r2SCAN predicts that a (010)-oriented surface of Ba₃SrO₄ (barium strontium oxide) in Cmmm (outermost layer BaSrO₂, subsurface Ba₂O₂, from the bulk band edges) has an ionization potential (IP) of 3.46 eV.

HSE06 gives a (112̄0)-oriented As₂Ba₃P₄Sr₃ surface in P6̄2m (outermost layer half a layer of Sr, subsurface 2 Ba, from the bulk band edges) an ionization potential (IP) of 2.84 eV.

HSE06 predicts that the (101) surface of AgCuIn2Te4 in I-4 (ending in Cu over Te and Ag, from the bulk band edges) has an ionization potential (IP) of 5.32 eV.

HSE06 gives a (210)-oriented surface of Cd₃BeSe₄ (cadmium beryllium selenide) in P4̄3m (outermost layer Se, subsurface CdBe, from the bulk band edges) an ionization potential (IP) of 6.86 eV.

r2SCAN predicts that a (101)-oriented melilite-type Be₂GeO₇Y₂ surface (outermost layer Y, subsurface O, from the bulk band edges) has an ionization potential (IP) of 6.78 eV.

r2SCAN gives the (110) surface of SrAlNbO5 in C2/c (ending in Al over O, from the bulk band edges) an ionization potential (IP) of 8.67 eV.

HSE06 gives a (111)-oriented surface of CuIrF₆ (copper iridium fluoride) in P1̄ (outermost layer half a layer of F, subsurface 2 F and CuIr, from the bulk band edges) an ionization potential (IP) of 8.61 eV.

HSE06 gives a (100)-oriented surface of shimazakiite-4O (B₂Ca₂O₅) (outermost layer CaO (out of Ca₂BO₄), subsurface CaBO₃ (out of Ca₂BO₄) and B, from the bulk band edges) an ionization potential (IP) of 6.28 eV.

HSE06 gives the (011) surface of C12H12BIN8Pb in P-1 (ending in I (out of CNH3I) over H, Pb, C (out of C2H), N, half a plane of H, CH (out of C2H), NH, C, C2N, CNH3 (out of CNH3I) and CH, from the bulk band edges) an ionization potential (IP) of 5.71 eV.

r2SCAN+U predicts that a (001)-oriented orthorhombic FeO₃Tm surface (outermost layer 2 O, subsurface O, from the bulk band edges) (remark: 4f levels left out) has an ionization potential (IP) of 6.04 eV.

r2SCAN predicts that a (100)-oriented orthorhombic Bi₂O₅Si surface in Cmc2₁ (outermost layer half a layer of O, subsurface Bi, from the bulk band edges) has an ionization potential (IP) of 3.97 eV.

r2SCAN+rVV10 gives a (0001)-oriented surface of WMoSe₄ (tungsten molybdenum selenide) in P6̄m2 (outermost layer Se, subsurface Mo, from the bulk band edges) an ionization potential (IP) of 5.13 eV.

HSE06 gives the (110) surface of Ni3V2O8 in Cmce (ending in O over half a plane of O and NiVO, from the bulk band edges) an ionization potential (IP) of 8.53 eV.

r2SCAN+U predicts that a (0001)-oriented surface of CaMoF₆ (calcium molybdenum fluoride) in R3̄ (outermost layer 3 F, subsurface Mo, from the bulk band edges) has an ionization potential (IP) of 7.87 eV.

r2SCAN+rVV10 predicts that a (133̄)-oriented Mg₃SSe₂ surface in Cc (outermost layer Mg3SSe2, subsurface Mg3SSe2, from the bulk band edges) has an ionization potential (IP) of 6.53 eV.

r2SCAN gives the (001) surface of Ba3ZnON2 in P4/mmm (ending in Ba over N, from the bulk band edges) (remark: The ionisation energy lies outside the usual range, so it may be wrong) an ionization potential (IP) of 1.07 eV.

r2SCAN+rVV10 gives a (111)-oriented surface of BaSrAuAs (barium strontium gold arsenide) in F4̄3m (outermost layer half a layer of Au, subsurface Ba, from the bulk band edges) an ionization potential (IP) of 3.03 eV.

r2SCAN gives a (102)-oriented surface of CdZnS₂ (cadmium zinc sulfide) in I4̄2d (outermost layer S, subsurface Cd₂Zn₂S₂, from the bulk band edges) an ionization potential (IP) of 6.30 eV.

r2SCAN+rVV10 predicts that a (010)-oriented surface of Zn₂MnTe₃ (zinc manganese telluride) in Cc (outermost layer Zn₂Te₂, subsurface ZnMnTe₂, from the bulk band edges) has an ionization potential (IP) of 5.57 eV.

HSE06 gives the (110) surface of Ge3O4 in Pbam (ending in Ge over O, from the bulk band edges) an ionization potential (IP) of 5.52 eV.

r2SCAN+rVV10 gives a (101)-oriented alpha-HIO₃ surface (outermost layer O, subsurface O, from the bulk band edges) an ionization potential (IP) of 7.58 eV.

r2SCAN+U predicts that the (010) surface of Sr2CoWO6 in P21/c (ending in O over O, from the bulk band edges) has an ionization potential (IP) of 6.02 eV.

r2SCAN gives a (001)-oriented surface of Au₃SnP₇ (gold tin phosphide) in P2₁/m (outermost layer 3 Au, subsurface 3 P, from the bulk band edges) an ionization potential (IP) of 4.58 eV.

r2SCAN predicts that a (001)-oriented AsCd₂Ge₂P₃ surface in C2 (outermost layer half a layer of As, subsurface Cd, from the bulk band edges) has an ionization potential (IP) of 4.70 eV.